Q: What does DLPNO-CCSD(T)/CBS//B3LYP-D4 plus ωB97M-V/SMD solvation give for the reaction H2O2 + Si(GeH3)2(SiH3)(SiH2OH) → H2O + Si(GeH3)2(SiH3)(OSiH2OH) in aqueous solution (1 molar in pure water, molecules treated as undissociated, explicit solvent omitted) (remark: checked against only a few measurements)?
A: The Gibbs energy of reaction at 25 °C is -509.9 kJ/mol.

Task: estimate the r2SCAN-D4/SMD//B3LYP-D4 result for the reaction HF + SiH2(OH)(GeH3) → SiH2F(OH) + GeH4 in aqueous solution (1 molar in pure water, molecules treated as undissociated, explicit solvent omitted) (remark: checked against only a few measurements; the continuum hydrates HF too weakly).
Answer: Gibbs energy of reaction at 25 °C -133.3 kJ/mol

Q: What does LC-ωPBE-D3(BJ)/SMD//B3LYP-D4 give for the aqueous reaction H2O + Zr(OH)3(OHf(OH)3) → Hf(OH)4 + Zr(OH)4 (undissociated molecules at 1 mol/L in pure water, no explicit solvent) (remark: checked against only a few measurements)?
A: The Gibbs energy of reaction at 25 °C is 3.0 kJ/mol.

Q: What does r2SCAN-D4/SMD//B3LYP-D4 give for the reaction HF + GeHF(SiH3)2 → GeF2(SiH3)2 + H2 in aqueous solution (1 molar in pure water, molecules treated as undissociated, explicit solvent omitted) (remark: checked against only a few measurements; the continuum hydrates HF too weakly)?
A: The Gibbs energy of reaction at 25 °C is -49.5 kJ/mol.

Task: estimate the PBE0-D3(BJ)/SMD//B3LYP-D4 result for the reaction HCl + SiH(OSiH3)3 → H2 + SiCl(OSiH3)3 in aqueous solution (1 molar in pure water, molecules treated as undissociated, explicit solvent omitted) (remark: checked against only a few measurements).
Answer: Gibbs energy of reaction at 25 °C -73.6 kJ/mol

Task: estimate the DLPNO-CCSD(T)/CBS//B3LYP-D4 plus ωB97M-V/SMD solvation result for the aqueous-phase reaction between H2O and Hf(OH)3(NHHf(OH)3) producing Hf(OH)3(NH2) and Hf(OH)4 (1 molar in pure water, molecules treated as undissociated, explicit solvent omitted) (remark: checked against only a few measurements).
Answer: Gibbs energy of reaction at 25 °C -66.3 kJ/mol

Task: estimate the LC-ωPBE-D3(BJ)/SMD//B3LYP-D4 result for the aqueous-phase reaction between HF and Si(OH)3(OSi(OH)3) producing SiF(OH)3 and Si(OH)4 (1 molar in pure water, molecules treated as undissociated, explicit solvent omitted) (remark: checked against only a few measurements; the continuum hydrates HF too weakly).
Answer: Gibbs energy of reaction at 25 °C -31.2 kJ/mol

Q: What does ωB97M-V/C-PCM//B3LYP-D4 give for the aqueous reaction NH3 + SiBr(SiH3)3 → HBr + Si(NH2)(SiH3)3 (undissociated molecules at 1 mol/L in pure water, no explicit solvent) (remark: checked against only a few measurements)?
A: The Gibbs energy of reaction at 25 °C is 60.1 kJ/mol.

Q: What does LC-ωPBE-D3(BJ)/SMD//B3LYP-D4 give for the aqueous-phase reaction between HF and V(O)(OH)2(OV(O)(OH)2) producing V(O)F(OH)2 and V(O)(OH)3 (1 molar in pure water, molecules treated as undissociated, explicit solvent omitted) (remark: checked against only a few measurements; the continuum hydrates HF too weakly)?
A: The Gibbs energy of reaction at 25 °C is -24.2 kJ/mol.

Task: estimate the ωB97M-V/C-PCM//B3LYP-D4 result for the aqueous reaction H3PO4 + Si(OH)2(OSiH3)2 → Si(OH)2(OSiH3)(OP(O)(OH)2) + SiH3(OH) (undissociated molecules at 1 mol/L in pure water, no explicit solvent) (remark: checked against only a few measurements).
Answer: Gibbs energy of reaction at 25 °C 17.2 kJ/mol

Task: estimate the PBE0-D3(BJ)/SMD//B3LYP-D4 result for the aqueous reaction H2O2 + SiH2(OH)(SiH3) → H2O + SiH2(OH)(OSiH3) (undissociated molecules at 1 mol/L in pure water, no explicit solvent) (remark: checked against only a few measurements).
Answer: Gibbs energy of reaction at 25 °C -510.4 kJ/mol

Task: estimate the LC-ωPBE-D3(BJ)/SMD//B3LYP-D4 result for the aqueous reaction CH3C(O)OOH + H16OSi10 (SMILES O[Si]12[SiH2][SiH]3[SiH2][SiH]([SiH2][SiH]([SiH2]3)[SiH2]1)[SiH2]2) → CH3COOH + H16O2Si10 (SMILES O[Si]12O[SiH2][SiH]3[SiH2][SiH]([SiH2][SiH]([SiH2]3)[SiH2]1)[SiH2]2) (1 molar in pure water, molecules treated as undissociated, explicit solvent omitted) (remark: checked against only a few measurements).
Answer: Gibbs energy of reaction at 25 °C -492.4 kJ/mol

Task: estimate the PBE0-D3(BJ)/SMD//B3LYP-D4 result for the reaction Cl2 + Ge(OH)2(GeH3)2 → GeH3Cl + GeCl(OH)2(GeH3) in aqueous solution (1 molar in pure water, molecules treated as undissociated, explicit solvent omitted) (remark: checked against only a few measurements).
Answer: Gibbs energy of reaction at 25 °C -313.7 kJ/mol

Task: estimate the PBE0-D3(BJ)/SMD//B3LYP-D4 result for the reaction Br2 + Si(OH)(SiH3)3 → SiBr(OH)(SiH3)2 + SiH3Br in aqueous solution (1 molar in pure water, molecules treated as undissociated, explicit solvent omitted) (remark: checked against only a few measurements).
Answer: Gibbs energy of reaction at 25 °C -279.0 kJ/mol

Q: What does PBE0-D3(BJ)/SMD//B3LYP-D4 give for the forward reaction of the aqueous equilibrium Si(OH)(CH3)2(OSi(OH)3) + H2O ⇌ Si(OH)2(CH3)2 + Si(OH)4 (1 molar in pure water, molecules treated as undissociated, explicit solvent omitted) (remark: checked against only a few measurements)?
A: The Gibbs energy of reaction at 25 °C is 4.1 kJ/mol.

Q: What does ωB97M-V/SMD//B3LYP-D4 give for the reaction HF + SiF(GeH3)3 → SiF2(GeH3)2 + GeH4 in aqueous solution (1 molar in pure water, molecules treated as undissociated, explicit solvent omitted) (remark: checked against only a few measurements; the continuum hydrates HF too weakly)?
A: The Gibbs energy of reaction at 25 °C is -117.3 kJ/mol and the electronic energy of reaction is -107.8 kJ/mol.

Q: What does r2SCAN-D4/SMD//B3LYP-D4 give for the reaction HBr + In(OH)2(AsH2)(H2O) → AsH3 + InBr(OH)2(H2O) in aqueous solution (1 molar in pure water, molecules treated as undissociated, explicit solvent omitted) (remark: checked against only a few measurements)?
A: The Gibbs energy of reaction at 25 °C is -61.9 kJ/mol.

Task: estimate the LC-ωPBE-D3(BJ)/SMD//B3LYP-D4 result for the reaction Si(OH)2(OSiH3)(CH2CH2CH3) + H2O → Si(OH)3(CH2CH2CH3) + SiH3(OH) in aqueous solution (1 molar in pure water, molecules treated as undissociated, explicit solvent omitted) (remark: checked against only a few measurements).
Answer: Gibbs energy of reaction at 25 °C 9.1 kJ/mol

Q: What does ωB97M-V/SMD//B3LYP-D4 give for the reaction Si(NH2)2(NHSiH3)2 + H2O → SiH3(NH2) + Si(OH)(NH2)2(NHSiH3) in aqueous solution (1 molar in pure water, molecules treated as undissociated, explicit solvent omitted) (remark: checked against only a few measurements)?
A: The Gibbs energy of reaction at 25 °C is -39.1 kJ/mol and the electronic energy of reaction is -22.1 kJ/mol.

Q: What does ωB97M-V/SMD//B3LYP-D4 give for [SiH(OH)(BH3)(SiH3)]⁻ + CH3C(O)OOH → [Si(OH)2(BH3)(SiH3)]⁻ + CH3COOH (in water) (1 molar in pure water, molecules treated as undissociated, explicit solvent omitted) (remark: checked against only a few measurements)?
A: The Gibbs energy of reaction at 25 °C is -436.1 kJ/mol and the electronic energy of reaction is -446.6 kJ/mol.

Task: estimate the LC-ωPBE-D3(BJ)/SMD//B3LYP-D4 result for the reaction H2O2 + Si(GeH3)(SiH3)2(SiH2OH) → H2O + Si(GeH3)(SiH3)2(OSiH2OH) in aqueous solution (1 molar in pure water, molecules treated as undissociated, explicit solvent omitted) (remark: checked against only a few measurements).
Answer: Gibbs energy of reaction at 25 °C -487.0 kJ/mol

Q: What does DLPNO-CCSD(T)/CBS//B3LYP-D4 plus ωB97M-V/SMD solvation give for the aqueous reaction H15FSi10 (SMILES F[Si]12[SiH2][SiH]3[SiH2][SiH]([SiH2][SiH]([SiH2]3)[SiH2]1)[SiH2]2) + H2O2 → H15FOSi10 (SMILES F[Si]12O[SiH2][SiH]3[SiH2][SiH]([SiH2][SiH]([SiH2]3)[SiH2]1)[SiH2]2) + H2O (undissociated molecules at 1 mol/L in pure water, no explicit solvent) (remark: checked against only a few measurements)?
A: The Gibbs energy of reaction at 25 °C is -505.9 kJ/mol.

Q: What does r2SCAN-D4/SMD//B3LYP-D4 give for the aqueous reaction SiH3F + H2O → SiH2F(OH) + H2 (undissociated molecules at 1 mol/L in pure water, no explicit solvent) (remark: checked against only a few measurements)?
A: The Gibbs energy of reaction at 25 °C is -91.1 kJ/mol.

Task: estimate the DLPNO-CCSD(T)/CBS//B3LYP-D4 plus ωB97M-V/SMD solvation result for the reaction H2O + B(OH)2(NHSiH3) → SiH3(NH2) + B(OH)3 in aqueous solution (1 molar in pure water, molecules treated as undissociated, explicit solvent omitted) (remark: checked against only a few measurements).
Answer: Gibbs energy of reaction at 25 °C -24.3 kJ/mol